DFT results

When an isolated MgO(100) slab of 8 cation planes built from the B1 (Fm-3m) phase ((2×2) cell, 4 HF(ads)/35 Å² on each side) is calculated with one-shot HSE06 on r2SCAN+rVV10 orbitals and geometries (remark: not checked against measurements), the surface energy γ (mean of both faces, relative to the crystal and free HF at 0 K) is -1.9 J m-2, the energy relative to the bulk rock salt (Fm-3m) phase and free HF at 0 K is -253.5 meV per cation and the adsorption energy per HF relative to the bare film (negative if favorable) is -1.550 eV.
When SiH3CH3* → SiH2CH3* + H* on Cl-precovered, Si-terminated tetragonal MoSi2(112) (8.1 Cl/nm²) (cell cross-section 1.24 nm^2) is calculated with harmonic transition-state theory on optB88-vdW//rev-vdW-DF2 (remark: the same calculation in rev-vdW-DF2 missed its lab check on clean surfaces' barriers; the layer has a lower arrangement that the search missed; the surface itself rearranges; the layer rearranges into a higher form than its reference, and a lower one may exist; may include a further rebuilding of the surface), the log10 of the reactive sticking coefficient at 300 °C, neglecting site blocking by the layer is -15.6.
When a C atom (in C4H10AlO; bonded to H, O and 2 C) of the adsorbed product of the step O-H* + AlMe2(OiPr) → O-AlMe(OiPr)* + CH4 on α-Al2O3 (0001) (hydroxylated, bridging OH: 15.3 nm⁻²) (θ = 0.73 nm⁻²) is calculated with PBEsol ΔSCF on r2SCAN+rVV10 geometries (remark: not checked against measurements; the product may have lower forms), the C 1s CLS (zero at C attached to H, O and 2 C in gas-phase Me2AlOiPr) is -1.70 eV.
We ran ωB97M-V//ωB97X-D3(BJ) on gaseous MoCl(NCMe)2 (name: bis(acetonitrile)chloromolybdenum) (remark: not checked against measurements; the ion may have a lower form) and found that its EA (adiabatic) is 1.44 eV.
When an O atom (neighbours Zn at 1.97 Å (which has 4 O), In at 2.05 Å (6 O), In at 2.15 Å (5 O), Zn at 2.30 Å (5 O)) in a-In-Zn-O (cation ratio In:Zn = 2:1) (quenched sample no. 1, free of defects, convolved with a 1 eV broadening function, energies calibrated on the observed peak of ZnO) is calculated with r2SCAN with half a core hole (remark: such values missed their lab check; a learned potential made the glass), the photon energy at which the O K-edge absorption cross section first reaches 0.25 Mb is 531.49 eV, the centroid energy of the O K-edge absorption spectrum between 528 and 548 eV is 538.43 eV, the O K-edge XAS peak position (1st of 3 peaks) is 533.6 eV, the O K-edge absorption peak energy (2nd of 3 peaks) is 537.0 eV and the O K-edge XAS peak energy E_peak (3rd of 3) is 539.8 eV.
We ran BEEF-vdW on rescaled rev-vdW-DF2 geometries on subsurface B interstitial at the Al-terminated NiAl(100) surface (B areal density 1.5 nm⁻², energetically preferred site between 2.15 and 4.3 Å deep) (remark: the same calculation in rev-vdW-DF2 missed its lab check on pure metals; run without spin, though it may be magnetic) and found that its relative energy (on-surface boron taken as zero) is 2.57 eV.
When the F-N pair (F_O–N_O) in cubic O3Y2 [Ia-3] (charge +1, spin 1/2, about C1 symmetry, nucleus: F with 4 Y at 2.33 to 2.53 Å, part of the defect, 2.96 Å from the atom with the most spin) is calculated with PBEsol on HSE06 geometries (remark: in a test radical the isotropic part was over 25% off the all-electron value), the a_iso(¹⁹F) is -3.34 MHz and the ¹⁹F axial hyperfine parameter (A∥ − a_iso)/2 is 2.82 MHz.
We ran r2SCAN+rVV10 on NH2 on vicinal-silanol-terminated α-quartz SiO2(10-10) (7.6 silanols per nm²) (undissociated, 0.76 molecules/nm²) and found that its deformation energy of the substrate is 0.19 eV, its adsorbate strain energy (distortion/interaction analysis) is 0.01 eV, its ΔE_int of the deformed adsorbate and slab is -0.77 eV, its ΔE_c,nl on adsorption (nonlocal dispersion term) is -0.10 eV, its change in zero-point vibrational energy on adsorption is 0.10 eV and its largest harmonic wavenumber of the adsorbed species is 3514 cm⁻¹.
When Rh on Zn's site in ZnTe [F-43m] is calculated with HSE06, the ZPL (e⁻ capture at q = 0) is 1.18 eV, the E_rel (e⁻ capture at q = 0) is 0.26 eV, the ⟨ħω⟩ (e⁻ capture, initial q = 0) is 14 meV, the lower bound on the Huang–Rhys factor S for electron capture in charge state 0 is 18.2, the classical barrier height E_b for radiationless electron capture at defect charge 0 is 0.82 eV and the photoluminescence peak energy for radiative recombination of a conduction-band electron with the defect in charge state 0 is 0.92 eV.
When phosphorus trapped by the aluminum vacancy in Al3Ru2 [I4/mmm] (lowest-energy V_Al site, P coordination: 5 Ru + 5 Al, incl. E_f(V_Al), μ_P from P2(g), μ_Al from pure Al) is calculated with r2SCAN+rVV10 on rescaled r2SCAN geometries (remark: not checked against measurements), the solution energy E_sol excluding zero-point energy is -1.27 eV and the E_sol incl. r2SCAN ZPE is -1.24 eV.
We ran HSE06 ΔSCF on r2SCAN+rVV10 geometries on a C atom (in C8H25N4Sn; bonded to 3 H and N; C-N 1.45 Å; one of 6 alike) of reacted Sn(NMe2)4 (turned into C8H25N4Sn (with H from the slab, on Hf and O)) on hydroxylated monoclinic HfO2(-111) slab carrying 2.3 terminal OH groups, 2.3 bridging OH groups and 2.3 H2O molecules per square nanometer of surface (θ = 0.76 nm⁻²) (remark: its lab check passed, but had no case like this; other products may be lower) and found that its E_B(C 1s) (adsorbate-free surface E_vac = 0, calibrated to one experimental line) is 290.26 eV.
We ran ωB97X-D3(BJ) on gaseous Sc(N(CH3)2)2(SiH3) and found that its permanent electric dipole moment (μ) is 3.83 D.
When a Si dangling bond (backed by three Si) with added SH near the interface of nitrided SiO2 on Si(001) (1.4 Å into the Si from interface 1) is calculated with HISS (remark: one site in one model; the site was built around H, so may be tight; a lower structure may be missing; its depth differs with its charge; not checked against measurements), the passivation reaction energy (negative if exothermic) exchanging atoms with orthorhombic S8 and H2 molecules (Fermi level at mid-gap of Si) is -1.71 eV and the passivation energy with H2S, releasing 1/2 H2 (negative if exothermic, Fermi level at Si midgap) is -1.21 eV.
We ran r2SCAN+rVV10//rev-vdW-DF2 on HCHO on Al/Ru-terminated RuAl(110) (remark: the same calculation in rev-vdW-DF2 missed its lab check on binding energies; the slab's lower magnetic state isn't used) and found that its free energy of adsorption with harmonic vibrational contributions at 200 °C and 10 Pa is -0.73 eV, its free energy of adsorption with harmonic vibrational contributions at 300 °C and 10 Pa is -0.46 eV and its free energy of adsorption with harmonic vibrational contributions at 400 °C and 10 Pa is -0.20 eV.
When an O atom (bonded to 2 Ga and 1 Zn; 2.60 Å from the defect) at an O vacancy with one H 2.5 Å away (charge -1; as H on metal; the missing O was bonded to 2 In, 1 Ga and 1 Zn; the metals nearest to the vacant site are In at 1.8 Å, In at 1.9 Å, Ga at 2.3 Å, Zn at 2.5 Å and Zn at 3.7 Å) in amorphous In-Ga-Zn oxide (In:Ga:Zn = 1:3:2) is calculated with LAK on r2SCAN geometries (remark: such values missed their lab check; a learned potential made the glass; metals trap two of the electrons, and in HSE06 such forms are almost never as stable as charge +1), the ¹⁷O quadrupole coupling C_Q (eQV_zz/h) is -4.44 MHz.
When near-interfacial V_N (H added) in Si2N2O/Si(001) (distance from interface 1 into the Si: 0.2 Å) is calculated with HSE06 (remark: one site in one model; the defect moves or rebonds away from this site; includes a wider rearrangement of the stack; not checked against measurements), the energy required to remove the H atom to a free neutral atom at fixed defect charge 0 is 3.10 eV, the energy gained on binding a free hydrogen atom when the Fermi level lies at the valence band maximum of silicon is 2.44 eV, the binding energy referenced to a single H atom in vacuum (Fermi level midway between the Si VBM and CBM, positive for exothermic binding) is 3.00 eV and the energy required to remove H as a free atom with E_F at the bottom of the Si conduction band is 2.73 eV.